DFT results

Within binary-encounter-Bethe (BEB) theory on Hartree-Fock orbitals with an ωB97M-V threshold, gaseous CoCl2 (name: cobalt dichloride) (remark: not checked against measurements; Hartree-Fock's electronic state may differ from DFT's) is found to have a total ionization cross section at an incident electron energy of 12 eV of 0.117 Å², a total ionization cross section at an incident electron energy of 15 eV of 1.22 Å², a total ionization cross section at an incident electron energy of 20 eV of 3.41 Å², a total ionization cross section at an incident electron energy of 30 eV of 6.22 Å², a total ionization cross section at an incident electron energy of 50 eV of 8.54 Å² and a total ionization cross section at an incident electron energy of 70 eV of 9.02 Å².
gaseous NFCl2 (name: dichlorofluoroamine) was studied in binary-encounter-Bethe (BEB) theory on Hartree-Fock orbitals with an ωB97M-V threshold (remark: not checked against measurements), where its total ionization cross section at an incident electron energy of 12 eV equals 0.0757 Å², its total ionization cross section at an incident electron energy of 15 eV equals 0.652 Å², its total ionization cross section at an incident electron energy of 20 eV equals 2.21 Å², its total ionization cross section at an incident electron energy of 30 eV equals 4.85 Å², its total ionization cross section at an incident electron energy of 50 eV equals 7.37 Å² and its total ionization cross section at an incident electron energy of 70 eV equals 8.13 Å².
Within binary-encounter-Bethe (BEB) theory on Hartree-Fock orbitals with an ωB97M-V threshold, gaseous SF (name: sulfur monofluoride) (remark: not checked against measurements) is found to have a total ionization cross section at an incident electron energy of 12 eV of 0.177 Å², a total ionization cross section at an incident electron energy of 15 eV of 0.622 Å², a total ionization cross section at an incident electron energy of 20 eV of 1.32 Å², a total ionization cross section at an incident electron energy of 30 eV of 2.58 Å², a total ionization cross section at an incident electron energy of 50 eV of 3.74 Å² and a total ionization cross section at an incident electron energy of 70 eV of 4.07 Å².
Within binary-encounter-Bethe (BEB) theory on Hartree-Fock orbitals with an ωB97M-V threshold, gaseous SbFBr2 (name: dibromofluoroantimony) (remark: not checked against measurements) is found to have a total ionization cross section at an incident electron energy of 12 eV of 0.348 Å², a total ionization cross section at an incident electron energy of 15 eV of 2.14 Å², a total ionization cross section at an incident electron energy of 20 eV of 5.09 Å², a total ionization cross section at an incident electron energy of 30 eV of 8.89 Å², a total ionization cross section at an incident electron energy of 50 eV of 11.7 Å² and a total ionization cross section at an incident electron energy of 70 eV of 12.1 Å².
gaseous CrO2Cl(NH2) (name: amidochlorodioxochromium) was studied in binary-encounter-Bethe (BEB) theory on Hartree-Fock orbitals with an ωB97M-V threshold (remark: not checked against measurements; its ionization threshold is unsure; Hartree-Fock's electronic state may differ from DFT's), where its total ionization cross section at an incident electron energy of 12 eV equals 0.119 Å², its total ionization cross section at an incident electron energy of 15 eV equals 0.754 Å², its total ionization cross section at an incident electron energy of 20 eV equals 2.72 Å², its total ionization cross section at an incident electron energy of 30 eV equals 6.03 Å², its total ionization cross section at an incident electron energy of 50 eV equals 9.20 Å² and its total ionization cross section at an incident electron energy of 70 eV equals 10.2 Å².
gaseous NiHBr (name: bromohydridonickel) was studied in binary-encounter-Bethe (BEB) theory on Hartree-Fock orbitals with an ωB97M-V threshold (remark: not checked against measurements; Hartree-Fock's electronic state may differ from DFT's), where its total ionization cross section at an incident electron energy of 12 eV equals 0.522 Å², its total ionization cross section at an incident electron energy of 15 eV equals 1.89 Å², its total ionization cross section at an incident electron energy of 20 eV equals 3.79 Å², its total ionization cross section at an incident electron energy of 30 eV equals 6.03 Å², its total ionization cross section at an incident electron energy of 50 eV equals 7.57 Å² and its total ionization cross section at an incident electron energy of 70 eV equals 7.73 Å².
Within binary-encounter-Bethe (BEB) theory on Hartree-Fock orbitals with an ωB97M-V threshold, gaseous ZrCl4 (name: zirconium tetrachloride) (remark: not checked against measurements; Hartree-Fock's electronic state may differ from DFT's) is found to have a total ionization cross section at an incident electron energy of 12 eV of 0.00365 Å², a total ionization cross section at an incident electron energy of 15 eV of 1.35 Å², a total ionization cross section at an incident electron energy of 20 eV of 5.46 Å², a total ionization cross section at an incident electron energy of 30 eV of 10.5 Å², a total ionization cross section at an incident electron energy of 50 eV of 14.6 Å² and a total ionization cross section at an incident electron energy of 70 eV of 15.4 Å².
Within binary-encounter-Bethe (BEB) theory on Hartree-Fock orbitals with an ωB97M-V threshold, gaseous SbHCl2 (name: dichlorohydridoantimony) (remark: not checked against measurements) is found to have a total ionization cross section at an incident electron energy of 12 eV of 0.325 Å², a total ionization cross section at an incident electron energy of 15 eV of 1.68 Å², a total ionization cross section at an incident electron energy of 20 eV of 4.50 Å², a total ionization cross section at an incident electron energy of 30 eV of 8.02 Å², a total ionization cross section at an incident electron energy of 50 eV of 10.5 Å² and a total ionization cross section at an incident electron energy of 70 eV of 10.8 Å².
gaseous TaCl4(NH2) (name: amidotetrachlorotantalum) was studied in binary-encounter-Bethe (BEB) theory on Hartree-Fock orbitals with an ωB97M-V threshold (remark: not checked against measurements; Hartree-Fock's electronic state may differ from DFT's), where its total ionization cross section at an incident electron energy of 12 eV equals 0.140 Å², its total ionization cross section at an incident electron energy of 15 eV equals 1.66 Å², its total ionization cross section at an incident electron energy of 20 eV equals 6.03 Å², its total ionization cross section at an incident electron energy of 30 eV equals 12.0 Å², its total ionization cross section at an incident electron energy of 50 eV equals 16.8 Å² and its total ionization cross section at an incident electron energy of 70 eV equals 17.9 Å².
Within binary-encounter-Bethe (BEB) theory on Hartree-Fock orbitals with an ωB97M-V threshold, gaseous ZrCl3I (name: trichloroiodozirconium) (remark: not checked against measurements; Hartree-Fock's electronic state may differ from DFT's) is found to have a total ionization cross section at an incident electron energy of 12 eV of 0.724 Å², a total ionization cross section at an incident electron energy of 15 eV of 2.78 Å², a total ionization cross section at an incident electron energy of 20 eV of 7.43 Å², a total ionization cross section at an incident electron energy of 30 eV of 12.9 Å², a total ionization cross section at an incident electron energy of 50 eV of 16.9 Å² and a total ionization cross section at an incident electron energy of 70 eV of 17.4 Å².
Within binary-encounter-Bethe (BEB) theory on Hartree-Fock orbitals with an ωB97M-V threshold, gaseous BH2Me (name: methylborane) (remark: not checked against measurements) is found to have a total ionization cross section at an incident electron energy of 12 eV of 0.0114 Å², a total ionization cross section at an incident electron energy of 15 eV of 0.495 Å², a total ionization cross section at an incident electron energy of 20 eV of 1.86 Å², a total ionization cross section at an incident electron energy of 30 eV of 3.86 Å², a total ionization cross section at an incident electron energy of 50 eV of 5.41 Å² and a total ionization cross section at an incident electron energy of 70 eV of 5.68 Å².
gaseous SiF3(OtBu) (name: (tert-butoxy)trifluorosilane) was studied in binary-encounter-Bethe (BEB) theory on Hartree-Fock orbitals with an ωB97M-V threshold (remark: not checked against measurements), where its total ionization cross section at an incident electron energy of 12 eV equals 0.0642 Å², its total ionization cross section at an incident electron energy of 15 eV equals 0.517 Å², its total ionization cross section at an incident electron energy of 20 eV equals 2.85 Å², its total ionization cross section at an incident electron energy of 30 eV equals 7.98 Å², its total ionization cross section at an incident electron energy of 50 eV equals 13.2 Å² and its total ionization cross section at an incident electron energy of 70 eV equals 15.0 Å².
Within binary-encounter-Bethe (BEB) theory on Hartree-Fock orbitals with an ωB97M-V threshold, gaseous GeF2Br2 (name: dibromodifluorogermane) (remark: not checked against measurements) is found to have a total ionization cross section at an incident electron energy of 12 eV of 0.0512 Å², a total ionization cross section at an incident electron energy of 15 eV of 1.11 Å², a total ionization cross section at an incident electron energy of 20 eV of 3.45 Å², a total ionization cross section at an incident electron energy of 30 eV of 7.07 Å², a total ionization cross section at an incident electron energy of 50 eV of 10.2 Å² and a total ionization cross section at an incident electron energy of 70 eV of 11.0 Å².
gaseous BCl3(AsH3) (name: (arsine)trichloroboron) was studied in binary-encounter-Bethe (BEB) theory on Hartree-Fock orbitals with an ωB97M-V threshold (remark: not checked against measurements), where its total ionization cross section at an incident electron energy of 12 eV equals 0.312 Å², its total ionization cross section at an incident electron energy of 15 eV equals 2.07 Å², its total ionization cross section at an incident electron energy of 20 eV equals 5.97 Å², its total ionization cross section at an incident electron energy of 30 eV equals 11.2 Å², its total ionization cross section at an incident electron energy of 50 eV equals 15.2 Å² and its total ionization cross section at an incident electron energy of 70 eV equals 15.8 Å².
gaseous SnCl3(OAc) (name: (acetato)trichlorotin) was studied in binary-encounter-Bethe (BEB) theory on Hartree-Fock orbitals with an ωB97M-V threshold (remark: not checked against measurements), where its total ionization cross section at an incident electron energy of 12 eV equals 0.112 Å², its total ionization cross section at an incident electron energy of 15 eV equals 1.55 Å², its total ionization cross section at an incident electron energy of 20 eV equals 5.48 Å², its total ionization cross section at an incident electron energy of 30 eV equals 11.5 Å², its total ionization cross section at an incident electron energy of 50 eV equals 16.8 Å² and its total ionization cross section at an incident electron energy of 70 eV equals 18.1 Å².
Within binary-encounter-Bethe (BEB) theory on Hartree-Fock orbitals with an ωB97M-V threshold, gaseous ZrF4(OMe2) (name: (dimethyl ether)tetrafluorozirconium) (remark: not checked against measurements; Hartree-Fock's electronic state may differ from DFT's) is found to have a total ionization cross section at an incident electron energy of 12 eV of 0.0224 Å², a total ionization cross section at an incident electron energy of 15 eV of 0.231 Å², a total ionization cross section at an incident electron energy of 20 eV of 1.83 Å², a total ionization cross section at an incident electron energy of 30 eV of 6.09 Å², a total ionization cross section at an incident electron energy of 50 eV of 10.6 Å² and a total ionization cross section at an incident electron energy of 70 eV of 12.5 Å².